First-principles data

With ωB97X-D3(BJ), we obtain for gaseous LaH(NHMe)2 (name: hydridobis(methylamido)lanthanum) a La–H distance (center to ligand) of 2.194 Å, a La–N distance (center to ligand) of 2.281 Å, a θ_H-La-N of 118 degrees and a θ(N–La–N) of 125 degrees.